Computed values

Task: estimate the SevenNet-0 (machine-learned potential) result for cubic Si₃Sb₄ [Fd3̄m, No. 227].
Answer: E − E(P63/m) -14.74 meV/atom

Task: estimate the DFT-LDA result for monoclinic SnMg₂Li [Cm, No. 8] (+4.5% shear strain between [100] and [010]).
Answer: electronic density of states near the Fermi level (within about 0.2 eV) 0.334 states/eV per atom, average Fermi velocity 8.882 10⁵ m/s, strain energy 2.381 meV/atom and shearing stress (τ) 0.808 GPa

Q: What does PET-OMat-S+D3(BJ) (machine-learned potential) give for rhombohedral MgSrSe₂ [R3̄m, No. 166] (+1.5% biaxial strain in the (0001) plane) (remark: without LO-TO splitting)?
A: The maximum zone-center phonon frequency (no LO-TO splitting) is 252 cm-1.

Task: estimate the DFT (PBE) result for antiperovskite GaFe₃N (spins ferromagnetic).
Answer: spin polarization ratio near the Fermi energy -26.77 % and maximum spin magnetic moment on a single atom 1.822 μB

Q: What does DFT (PBEsol) give for tetragonal AlGa₂P₃ [I4̄m2, No. 119] (remark: without LO-TO splitting)?
A: The maximum zone-center phonon frequency (no LO-TO splitting) is 445 cm-1.

Task: estimate the DFT (PBE) result for monoclinic Zn₃MgO₄ [Pm, No. 6] (+4.5% shear strain between [100] and [001]).
Answer: mean nearest-neighbour distance 1.993 Å, distance from oxygen to the closest atom in its first coordination shell 1.977 Å and maximum first-shell bond length around oxygen 2.019 Å

Q: What does r2SCAN meta-GGA give for orthorhombic VNb₃O₈ [Cmmm, No. 65] (remark: not the ground state)?
A: The a-axis lattice constant is 6.706 Å, the lattice parameter b is 6.768 Å, the unit cell dimension c is 6.066 Å, the mass density is 5.521 g/cc and the mean nearest-neighbour distance is 1.999 Å.

Q: What does r2SCAN+rVV10 give for rhombohedral PbSi₄C₃Ge₂ [R3m, No. 160] (at 6 GPa)?
A: The volume change is -5.350 %.

Task: estimate the DFT (PBEsol) result for B11 CuTi (at 3 GPa).
Answer: theoretical Eg 0.00 eV

Q: What does DFT-LDA give for WMoS4 [P-6m2]?
A: The atomic volume is 17.1 Å3/atom.

Task: estimate the DFT (PBEsol) result for an isolated sheet of CuTeMoO₆.
Answer: valence band maximum below the vacuum level 7.35 eV

Task: estimate the EAM (force field) result for L12 AuNi₃ (remark: without LO-TO splitting).
Answer: maximum zone-center phonon frequency (no LO-TO splitting) 249 cm-1

Q: What does PBE+D3(BJ) give for hexagonal GeSi₄C₇ [P6̄, No. 174] (+1.5% shear strain between [11-20] and [1-100])?
A: The strain energy is 1.649 meV/atom and the shearing stress (τ) is 2.735 GPa.

Q: What does DFT (PBEsol) give for cubic CoMoSi [F4̄3m, No. 216] (remark: without LO-TO splitting)?
A: The maximum zone-center phonon frequency (no LO-TO splitting) is 331 cm-1.

Q: What does WC give for orthorhombic LiNa₅S₆ [Amm2, No. 38] (+0.8% biaxial strain in the (010) plane)?
A: The electron band mass is 0.34 m₀.

Q: What does HSE06@PBE give for tetragonal HfGeSi₂O₈ [I4̄m2, No. 119] (+2% biaxial strain in the (110) plane)?
A: The theoretical minimum direct energy gap is 2.973 eV.

Q: What does GLLB-SC give for an isolated sheet of Ge₂SeTe (+1% uniaxial strain in its plane, at right angles to a shortest lattice vector)?
A: The theoretical minimum direct energy gap is 1.191 eV.

Q: What does SevenNet-0 (machine-learned potential) give for La2Ga2P2SbAs [Pmm2]?
A: The atomic volume is 30.6 Å3/atom.

Task: estimate the DFT-LDA result for MgGe2SnTe5 [P3m1].
Answer: enthalpy of formation -0.23 eV/atom

Q: What does SevenNet-0+D3(BJ) (machine-learned potential) give for Cd2ZnO3 [Imm2] (remark: without LO-TO splitting)?
A: The maximum zone-center phonon frequency (no LO-TO splitting) is 488 cm-1.

Task: estimate the r2SCAN meta-GGA result for orthorhombic Ti₃HfSe₅O₃ [Pmm2, No. 25] (on the lattice of HfTa3Se5O3).
Answer: electronic density of states near the Fermi level (within about 0.4 eV) 0.239 states/eV per atom

Q: What does DFT (PBEsol) give for monoclinic Al₃Sc₂YN₆ [C2/m, No. 12]?
A: The atomic volume is 10.5 Å3/atom.

Task: estimate the GFN1-xTB (tight binding) result for monoclinic Ge₃Si₇ [Cm, No. 8] (-2.4% uniaxial strain along [010]).
Answer: strain energy 4.989 meV/atom and applied uniaxial stress (σ > 0 for tension) -2.968 GPa

Task: estimate the PBEsol+SOC result for tetragonal Sn₂LaKO₆ [P4/mmm, No. 123] (+2% biaxial strain in the (110) plane, other dimensions held).
Answer: electron band mass 0.18 m₀